Calculated properties

formula & space group & case & theory & remark & result \\
\hline
BaNi2Zn3 & Cmcm & - & vdW-DF2 & - & D(E) averaged from about 0.4 eV below to about 0.4 eV above EF 0.571 states/eV per atom \\
Cu-Al compound CuAl₃ & R3̄m & (112̄0) face, d_slab = 7.0 Å & DFT-LDA & - & work function Φ 4.13 eV \\
In₂AuCoSb₂ (indium gold cobalt antimonide) & R3̄m & (112̄0) face, d_slab = 4.4 Å & r2SCAN meta-GGA & - & work function Φ 4.39 eV \\
Ti-Ta-Ru-Co compound Ti₃Ta₂Ru₄Co & P4mm & neutral V_{Ti} center (next to 4 Co, 4 Ru, 1 Ta and 5 Ti), cell size N_atoms = 40 & r2SCAN meta-GGA & - & mean outward displacement of first-shell atoms from the defect site 0.000 Å; largest displacement magnitude among host-lattice atoms 0.224 Å \\
NbVO5 & P4/nmm & (100) surface, 13.5 Å film & optPBE-vdW & doubtful: it includes the strain energy of another functional's geometry & surface energy γ 0.73 J/m^2 \\
Sr₂AsI & R3̄m & (112̄0) face, d_slab = 4.6 Å & EV93 & - & E_vac − E_CBM 2.06 eV \\
chalcopyrite CuInS₂ & - & Sb_{Cu} center, on 1 of 8 sublattice sites & DFT (PBEsol) & - & theoretical highest occupied to lowest unoccupied eigenvalue gap 0.033 eV \\
Zr-Ta-Au compound Zr₂TaAu₂ & I4/mmm & - & r2SCAN meta-GGA & - & D(E) averaged from about 0.4 eV below to about 0.4 eV above EF 0.869 states/eV per atom \\